Ca2Zn2P2Te in P63/mmc
functional: r²SCAN+rVV10
V/N: 22 Å^3/atom

Rb2AgTaS4 in Fddd
functional: PBE
formation energy per atom: -1.1 eV atom⁻¹

SrN$_{2}$ in I4/mmm
functional: HSE06
maximum on-site magnetic moment: 0.29 μB
saturation magnetisation μ_0M_s: 0.00 T

elpasolite Cs$_{2}$KAlF$_{6}$ in Fm-3m
functional: HSE06
calculated direct gap E$_{g}$^dir: 8.99 eV
ρ$_{calc}$: 4.14 g/cc
formation energy with respect to competing phases: -32 meV per atom

Ag2CdSnTe4 in I-42m
functional: r²SCAN+rVV10
ρ$_{calc}$: 5.97 g/cc
formation energy with respect to competing phases: 26 meV per atom
cohesive energy: 2.87 eV atom⁻¹

HgOs$_{3}$O$_{9}$ in P6/mmm
functional: r²SCAN
ρ$_{calc}$: 8.95 g/cc
formation energy with respect to competing phases: 28 meV per atom
cohesive energy: 4.85 eV atom⁻¹
electronic DOS g(E$_{F}$): 0.51 per eV per atom

TlAlTe$_{2}$ in I4/mcm
functional: r²SCAN+rVV10
magnetic moment per atom: 0.0 μB/atom

EuBO3 in R-3c
functional: r²SCAN
formation energy per atom: -3.0 eV atom⁻¹